Calculated properties

Zr3GeN2 (P63/mmc), (10-11) surface by r2SCAN -> E_surf 1.7 J/m2